Simulation summary

Q: What does r2SCAN give for hexagonal KTaS3 (P63mc, No. 186)?
A: The density ρ is 4.08 g/cm^3, the formation energy with respect to competing phases is 32 meV atom⁻¹ and the cohesive energy (E_coh) is 4.81 eV/atom.

Q: What does r²SCAN+rVV10 give for orthorhombic Co(OH)2 (Cmc21, No. 36)?
A: The density ρ is 4.00 g/cm^3, the formation energy with respect to competing phases is 63 meV atom⁻¹ and the cohesive energy (E_coh) is 4.14 eV/atom.
Experiment gives Co(OH)2 (β, C6 type, P-3m1) a density of 3.81 g/cm³.

Task: estimate the r2SCAN result for tetragonal Be4UN4 (I4/m, No. 87).
Answer: density ρ 7.19 g/cm^3, formation energy with respect to competing phases 114 meV atom⁻¹ and cohesive energy (E_coh) 5.63 eV/atom

Q: What does PBE give for trigonal ThCu2P2 (P-3m1, No. 164)?
A: The density ρ is 7.69 g/cm^3, the formation energy with respect to competing phases is -63 meV atom⁻¹ and the cohesive energy (E_coh) is 4.85 eV/atom.

Task: estimate the r2SCAN result for ZrCu2Be2Si (Cmmm).
Answer: density ρ 6.02 g/cm^3, formation energy with respect to competing phases 84 meV atom⁻¹, cohesive energy (E_coh) 4.64 eV/atom and density of states at the Fermi level 0.32 per eV per atom

Q: What does r2SCAN give for LiPdGaF6 (P-31c)?
A: The density ρ is 4.83 g/cm^3, the formation energy with respect to competing phases is -6 meV atom⁻¹ and the cohesive energy (E_coh) is 4.02 eV/atom.

Task: estimate the r2SCAN result for Mn3CN (I4mm).
Answer: density ρ 6.17 g/cm^3, formation energy with respect to competing phases 55 meV atom⁻¹, cohesive energy (E_coh) 4.69 eV/atom and density of states at the Fermi level 0.24 per eV per atom

Q: What does r2SCAN give for monoclinic BaGe2S5 (Cm, No. 8)?
A: The density ρ is 3.68 g/cm^3, the formation energy with respect to competing phases is 40 meV atom⁻¹ and the cohesive energy (E_coh) is 4.03 eV/atom.
When BaGe2S5 (cubic, Fd-3m) is measured, the density is 3.55 g/cm³ (calculated from X-ray cell).